At the DD-RSH-CAM level, a Ga substitutional on Cu (GaCu) in cuprite cuprous oxide (remark: this charge state isn't settled) shows a nearest-neighbour Ga–O distance, charge state +1 of 1.88 angstrom, an off-center distance of the Ga dopant, charge state +1 of 0.66 angstrom, a nearest-neighbour Ga–O distance, charge state 0 of 1.97 angstrom and an off-center distance of the Ga dopant, charge state 0 of 0.60 angstrom. According to HSE06, Ga on Te's site in alpha-TeO2 (P41212) (remark: this charge state isn't settled) has a nearest-neighbour Ga–O distance, charge state -1 of 1.81 angstrom, an off-center distance of the Ga dopant, charge state -1 of 0.50 angstrom, a nearest-neighbour Ga–O distance, charge state -3 of 1.80 angstrom and an off-center distance of the Ga dopant, charge state -3 of 0.53 angstrom. At the DD-RSH-CAM level, a Ga substitutional on Be (GaBe) in bromellite (beryllium oxide) shows a nearest-neighbour Ga–O distance, charge state +1 of 1.80 angstrom, an off-center distance of the Ga dopant, charge state +1 of 0.03 angstrom, a nearest-neighbour Ga–O distance, charge state -1 of 2.00 angstrom, an off-center distance of the Ga dopant, charge state -1 of 0.12 angstrom, a nearest-neighbour Ga–O distance, charge state -3 of 2.03 angstrom and an off-center distance of the Ga dopant, charge state -3 of 0.31 angstrom. According to HSE06, a Ga substitutional on Ta (GaTa) in B-tantalum pentoxide has a nearest-neighbour Ga–O distance, charge state 0 of 1.84 angstrom, an off-center distance of the Ga dopant, charge state 0 of 0.24 angstrom, a nearest-neighbour Ga–O distance, charge state -1 of 1.92 angstrom, an off-center distance of the Ga dopant, charge state -1 of 0.17 angstrom, a nearest-neighbour Ga–O distance, charge state -2 of 1.88 angstrom and an off-center distance of the Ga dopant, charge state -2 of 0.08 angstrom. At the r2SCAN level, a Ga substitutional on Ti (GaTi) in tetragonal barium titanate (P4mm, tetragonal) (remark: the perfect host is probably unstable at 0 K) shows a nearest-neighbour Ga–O distance, charge state +1 of 1.86 angstrom, an off-center distance of the Ga dopant, charge state +1 of 0.46 angstrom, a nearest-neighbour Ga–O distance, charge state 0 of 1.99 angstrom, an off-center distance of the Ga dopant, charge state 0 of 0.18 angstrom, a nearest-neighbour Ga–O distance, charge state -1 of 2.00 angstrom and an off-center distance of the Ga dopant, charge state -1 of 0.03 angstrom. At the DD-RSH-CAM level, a Ga substitutional on W (GaW) in WO3 (tungsten trioxide) (P21/c, monoclinic) (remark: this charge state isn't settled) shows a nearest-neighbour Ga–O distance, charge state -3 of 1.88 angstrom and an off-center distance of the Ga dopant, charge state -3 of 0.08 angstrom. At the r2SCAN level, a Ga substitutional on Al (GaAl) in YAG (YAG) (Ia-3d, cubic) (Wyckoff 24d, CN = 4 (O), d_avg = 1.77 Å) shows a nearest-neighbour Ga–O distance, charge state 0 of 1.84 angstrom and an off-center distance of the Ga dopant, charge state 0 of 0.00 angstrom. At the r2SCAN level, a Ga substitutional on Hf (GaHf) in HfZrO4 (HZO) (P-1, triclinic) (alloy with ordered site occupancies) (remark: this charge state isn't settled) shows a nearest-neighbour Ga–O distance, charge state +1 of 1.93 angstrom, an off-center distance of the Ga dopant, charge state +1 of 0.16 angstrom, a nearest-neighbour Ga–O distance, charge state -3 of 2.06 angstrom and an off-center distance of the Ga dopant, charge state -3 of 0.16 angstrom. At the DD-RSH-CAM level, a Ga substitutional on Al (GaAl) in α-alumina (R-3c, rhombohedral) (remark: this charge state isn't settled) shows a nearest-neighbour Ga–O distance, charge state +2 of 1.79 angstrom, an off-center distance of the Ga dopant, charge state +2 of 0.29 angstrom, a nearest-neighbour Ga–O distance, charge state +1 of 1.82 angstrom, an off-center distance of the Ga dopant, charge state +1 of 0.19 angstrom, a nearest-neighbour Ga–O distance, charge state -2 of 2.10 angstrom and an off-center distance of the Ga dopant, charge state -2 of 0.51 angstrom. At the r2SCAN level, a Ga substitutional on Ti (GaTi) in Pb2ZrTiO6 (PZT 50/50) (R3m, rhombohedral) (remark: this charge state isn't settled) shows a nearest-neighbour Ga–O distance, charge state +3 of 1.90 angstrom, an off-center distance of the Ga dopant, charge state +3 of 0.29 angstrom, a nearest-neighbour Ga–O distance, charge state -1 of 1.96 angstrom and an off-center distance of the Ga dopant, charge state -1 of 0.05 angstrom. At the HSE06 level, a Ga substitutional on Ce (GaCe) in ceria (CeO2) shows a nearest-neighbour Ga–O distance, charge state -1 of 1.95 angstrom and an off-center distance of the Ga dopant, charge state -1 of 0.00 angstrom. According to DD-RSH-CAM, a Ga substitutional on Li (GaLi) in ferroelectric lithium niobate (R3c, rhombohedral) has a nearest-neighbour Ga–O distance, charge state +2 of 1.96 angstrom, an off-center distance of the Ga dopant, charge state +2 of 0.11 angstrom, a nearest-neighbour Ga–O distance, charge state +1 of 1.95 angstrom and an off-center distance of the Ga dopant, charge state +1 of 0.13 angstrom.